Simulation summary

At the HSE06 level, the neutral Si_Ti defect (site 3 of 3) in HfTi3Si2C6 [P3m1, #156] (48-atom cell, from the pure elements) (remark: doubtful: it includes the strain energy of another functional's geometry) shows an E_form of 0.77 eV.

According to PBEsol+D3(BJ), the (100) surface of B3N2P [I-4m2] (8.3 Å film) has a conduction band minimum below the vacuum level of 4.59 eV.

According to r2SCAN, the (11-20) surface of ZnPbF6 [R-3] (13.1 Å film) has a mean nearest-neighbour (NN) spacing of 2.006 Å, a geometric slab thickness excluding atomic radii of 12.80 Å and a minimum interatomic distance of 1.936 Å.

According to HSE06, TiNiGe2 [P4/nmm, #129] has an electronic DOS in a window of about ±0.2 eV centered on the Fermi energy of 0.512 states/eV per atom.

According to MACE-MPA-0+D3(BJ) (machine-learned potential), the Sb_Se defect (next to 1 Cu and 2 In) in CuIn4AlSe8 [P-42m, #111] (1 in 16) has a substitution energy E_sub of 1.25 eV.

At the PBEsol level, Si substituting for As (site 3 of 6) in GaAl3B2As6 [P3m1] (1 in 24) shows a substitution energy E_sub of 1.77 eV.

According to PET-OMAD-S (machine-learned potential), the neutral V_Ti defect (site 1 of 2) in Ti5TaIr2 [P-4m2, #115] (32-atom cell, from the pure elements) has an E_form of 2.68 eV.

According to PBEsol, the Cl_S defect in MnS [I-4m2, #119] (1 in 16) has a lattice parameter a of 3.846 Å, a c lattice constant of 5.200 Å, a ⟨d⟩ from the doped site to its 4 NNs of 2.510 Å and a ΔV/V (per-atom volumes) of 0.145 %.

At the PBEsol level, a (100) slab of Zr3Fe [Cmcm, #63] (8.1 Å film) shows a surface energy per unit area of 1.97 J/m^2.

According to LDA, the Sn_Ga defect in Ti4GaGeN2 [P-6m2, #187] (1 in 4) has an electronic DOS in a window of about ±0.4 eV centered on the Fermi energy of 0.515 states/eV per atom.

According to vdW-DF2, LaZrSi [P4/nmm, #129] has a calculated energy band gap of 0.00 eV.

According to PBEsol+DMFT, the (110) surface of MnPd4Cu4 [I4/mmm] (11.1 Å film) has a largest long-lived d-shell local moment in the paramagnetic state of 3.914 μB and a maximum short-time (τ = 0) d-shell moment of 4.012 μB.

At the r2SCAN level, a (100) slab of ScZrBi [P4/nmm, #129] (10.6 Å film) shows a surface energy per unit area of 1.25 J/m^2.

According to PET-OMAD-S+D3(BJ) (machine-learned potential), TiPdSi [Pnma, #62] has a ΔH_f of -0.98 eV per atom.

According to r2SCAN, a (010) slab of Mg8Au3Sn2 [Cmmm, #65] (6.8 Å film) has a vacuum work function of 4.48 eV.

According to HSE06, the neutral V_Mo defect in Mo2Zn9Al3 [P-3m1, #164] (42-atom cell, from the pure elements) (remark: doubtful: it includes the strain energy of another functional's geometry) has an E_form of 3.03 eV.